crystal, space group, theory, result
La7Sn3, C2/m, DFT (r2SCAN), mean Bader basin volume (La) 28.7 Å³; mean Bader basin volume (Sn) 41.1 Å³
Ca2MgRh3, P63/mmc, DFT (r2SCAN), mean Bader basin volume (Ca) 13.3 Å³; mean Bader basin volume (Mg) 6.3 Å³; mean Bader basin volume (Rh) 26.0 Å³
Ca2PdPtGe4, Amm2, DFT (r2SCAN), mean Bader basin volume (Ca) 13.4 Å³; mean Bader basin volume (Pd) 20.8 Å³; mean Bader basin volume (Pt) 24.0 Å³; mean Bader basin volume (Ge) 20.7 Å³
C18H32N8O6PtS4, P-1, r2SCAN+rVV10, mean Bader basin volume (N) 12.8 Å³; mean Bader basin volume (H) 5.5 Å³; mean Bader basin volume (Pt) 21.4 Å³; mean Bader basin volume (C) 7.9 Å³; mean Bader basin volume (O) 16.0 Å³; mean Bader basin volume (S) 25.7 Å³
Zr2GaAl2, Fdd2, DFT (r2SCAN), mean Bader basin volume (Zr) 16.8 Å³; mean Bader basin volume (Ga) 22.2 Å³; mean Bader basin volume (Al) 18.1 Å³
Ba5CaAg4, C2/m, DFT (r2SCAN), mean Bader basin volume (Ba) 46.6 Å³; mean Bader basin volume (Ca) 20.6 Å³; mean Bader basin volume (Ag) 41.6 Å³
La2Pd3Si2, C2/m, DFT (r2SCAN), mean Bader basin volume (La) 22.3 Å³; mean Bader basin volume (Pd) 20.6 Å³; mean Bader basin volume (Si) 17.3 Å³
AgMo6Se8 Chevrel phase, -, DFT (r2SCAN), mean Bader basin volume (Ag) 21.7 Å³; mean Bader basin volume (Mo) 14.0 Å³; mean Bader basin volume (Se) 26.1 Å³
La3IrSb, Pnma, r2SCAN+rVV10, mean Bader basin volume (La) 25.1 Å³; mean Bader basin volume (Ir) 33.8 Å³; mean Bader basin volume (Sb) 42.7 Å³
Rb3Au3Sb2, R-3m, r2SCAN+rVV10, mean Bader basin volume (Rb) 28.7 Å³; mean Bader basin volume (Au) 30.0 Å³; mean Bader basin volume (Sb) 41.1 Å³
Ru5PtGa6, Immm, DFT (r2SCAN), mean Bader basin volume (Ru) 16.2 Å³; mean Bader basin volume (Pt) 18.4 Å³; mean Bader basin volume (Ga) 10.7 Å³
Sc3AlO6, R-3, DFT (r2SCAN), mean Bader basin volume (Sc) 8.5 Å³; mean Bader basin volume (Al) 3.2 Å³; mean Bader basin volume (O) 13.5 Å³
Ta13Mo3, Amm2, DFT (r2SCAN), mean Bader basin volume (Ta) 17.4 Å³; mean Bader basin volume (Mo) 18.0 Å³
Sc6InAs2Te3, C2/m, DFT (r2SCAN), mean Bader basin volume (Sc) 12.2 Å³; mean Bader basin volume (In) 35.9 Å³; mean Bader basin volume (As) 32.0 Å³; mean Bader basin volume (Te) 37.6 Å³
NiPtGa, P63/mmc, DFT (r2SCAN), mean Bader basin volume (Ni) 11.1 Å³; mean Bader basin volume (Pt) 17.6 Å³; mean Bader basin volume (Ga) 10.8 Å³
Hf4Ta2Ga3C3, C2/c, DFT (r2SCAN), mean Bader basin volume (Hf) 13.4 Å³; mean Bader basin volume (Ta) 14.3 Å³; mean Bader basin volume (Ga) 21.5 Å³; mean Bader basin volume (C) 12.7 Å³
La3Pd5, P-62m, DFT (r2SCAN), mean Bader basin volume (La) 21.4 Å³; mean Bader basin volume (Pd) 23.2 Å³
VMoCr2, Fm-3m, DFT (r2SCAN), mean Bader basin volume (V) 10.9 Å³; mean Bader basin volume (Mo) 17.1 Å³; mean Bader basin volume (Cr) 12.4 Å³
NaCo(HCO2)3, C2, r2SCAN+U, mean Bader basin volume (Na) 8.0 Å³; mean Bader basin volume (Co) 9.6 Å³; mean Bader basin volume (H) 7.8 Å³; mean Bader basin volume (C) 6.5 Å³; mean Bader basin volume (O) 16.3 Å³
Ca4BiNTe, Cmcm, r2SCAN+rVV10, mean Bader basin volume (Ca) 14.5 Å³; mean Bader basin volume (Bi) 55.4 Å³; mean Bader basin volume (N) 19.2 Å³; mean Bader basin volume (Te) 50.7 Å³
Chevrel phase InMo6Se8, R-3, DFT (r2SCAN), mean Bader basin volume (In) 24.9 Å³; mean Bader basin volume (Mo) 14.2 Å³; mean Bader basin volume (Se) 26.9 Å³
Cs4MnAs2S8, P-1, r2SCAN+rVV10, mean Bader basin volume (Cs) 37.7 Å³; mean Bader basin volume (Mn) 12.3 Å³; mean Bader basin volume (As) 13.9 Å³; mean Bader basin volume (S) 33.4 Å³
ScAl3Ge3, R-3, DFT (r2SCAN), mean Bader basin volume (Sc) 11.9 Å³; mean Bader basin volume (Al) 8.8 Å³; mean Bader basin volume (Ge) 34.9 Å³
ZnSe, R3m, DFT (r2SCAN), mean Bader basin volume (Zn) 14.6 Å³; mean Bader basin volume (Se) 30.8 Å³
SrPb2I6, C2/m, r2SCAN+rVV10, mean Bader basin volume (Sr) 20.3 Å³; mean Bader basin volume (Pb) 26.9 Å³; mean Bader basin volume (I) 52.1 Å³
C12H13ClO4, P-1, r2SCAN+rVV10, mean Bader basin volume (C) 9.2 Å³; mean Bader basin volume (H) 6.3 Å³; mean Bader basin volume (O) 14.2 Å³; mean Bader basin volume (Cl) 29.9 Å³
Cs2NiCrSe4, C2/c, r2SCAN+rVV10, mean Bader basin volume (Cs) 37.1 Å³; mean Bader basin volume (Ni) 13.7 Å³; mean Bader basin volume (Cr) 11.4 Å³; mean Bader basin volume (Se) 35.8 Å³
Hf2Zn2In, P4/mbm, DFT (r2SCAN), mean Bader basin volume (Hf) 16.6 Å³; mean Bader basin volume (Zn) 18.0 Å³; mean Bader basin volume (In) 23.3 Å³
CoNi9Pt2, P4/mmm, DFT (r2SCAN), mean Bader basin volume (Co) 10.4 Å³; mean Bader basin volume (Ni) 10.4 Å³; mean Bader basin volume (Pt) 16.6 Å³
MnAl4, Cm, DFT (r2SCAN), mean Bader basin volume (Mn) 22.3 Å³; mean Bader basin volume (Al) 12.8 Å³
CrCoP, P-62m, DFT (r2SCAN), mean Bader basin volume (Cr) 9.5 Å³; mean Bader basin volume (Co) 10.5 Å³; mean Bader basin volume (P) 14.4 Å³
C21H28Cl6O3, P1, r2SCAN+rVV10, mean Bader basin volume (C) 8.2 Å³; mean Bader basin volume (H) 6.0 Å³; mean Bader basin volume (O) 14.7 Å³; mean Bader basin volume (Cl) 29.4 Å³